Calculated properties

Q: What does r2SCAN+U give for the Lu$_3$CuO$_6$(1-10) surface in P-1, #2?
A: The ionization energy is 6.26 eV.

Q: What does r2SCAN give for B1 tantalum monocarbide?
A: The density is 14.43 g/cm³, the cohesive energy is 8.47 eV/atom and the states at Fermi level is 0.299 per eV per atom.
When TaC (Fm-3m) is measured, the density is 14.48 g/cm³ (fcc) and the cohesive energy is 1635 kJ/mol (B1).

Q: What does r2SCAN give for Hf3CdB4 in P-6m2 (plane: (0 0 1), along: 1 0 0)?
A: The ideal shear strength of the (001) planes along a is 2.1 GPa and the shear strain at the peak stress is 4 %.

Task: estimate the r2SCANh result for Li$_8$TiTc$_{12}$N$_{24}$ in P2, #3.
Answer: volume 9.4 Å³/atom

Q: What does r2SCAN give for CoNiGaAs in Pmn2$_1$, #31?
A: The net moment is 0.00 μB/atom.

Q: What does r2SCAN give for Fe$_{11}$Co$_5$ in Pm-3m, #221?
A: The energy of formation is -0.15 eV/atom.

Task: estimate the r2SCAN result for La$_2$Zn$_2$BN$_3$ in C2/m, #12.
Answer: net moment 0.00 μB/atom

Q: What does r2SCAN+rVV10 give for the (100) surface of Cs3(AsF6)F in P4/mbm?
A: The surface energy is 0.08 J/m2.

Task: estimate the r2SCAN result for Ag(BF4)F in P4/n.
Answer: shear modulus 13 GPa and Young's modulus 35 GPa

Task: estimate the r2SCAN result for FeNi$_7$ in P-6m2, #187.
Answer: net moment 1.02 μB/atom

Task: estimate the r2SCAN+rVV10 result for WAl$_2$As$_4$ in P1, #1.
Answer: energy of formation -0.13 eV/atom

Q: What does r2SCAN with the coupling to phonons give for Nb2Mn in I4/mmm?
A: The Sommerfeld coefficient γ in r2SCAN is 4.12 mJ/(mol K²).

Task: estimate the r2SCAN result for VCrGe$_2$ in P2$_1$/c, #14.
Answer: density 6.71 g/cm³, energy above competing phases 32 meV/atom, cohesive energy 4.12 eV/atom and states at Fermi level 0.33 per eV per atom

Q: What does LDA give for Hf$_2$MnIn in P4/mmm, #123 (compare: mixture)?
A: The volume in LDA is 17.63 Å³ per atom, the formation energy in LDA is -0.217 eV per atom and the largest moment on an atom in LDA is 0.00 μB.

Task: estimate the r2SCAN result for BaAg$_3$GaSe$_4$ in I222, #23.
Answer: volume 24.3 Å³/atom

Task: estimate the r2SCAN result for Ba$_3$V$_2$O$_7$ in P2$_1$/m, #11.
Answer: bulk modulus 90 GPa